DFT-PBEsol run on IrPtCo6Si4 (space group Pm), biaxially strained by +1% in the (001) plane finished: total magnetic moment per atom = 0.21 μB/atom
DFT (r2SCAN) run on CuAl2O4 (space group Fd-3m) finished: total magnetic moment per atom = 0.14 μB/atom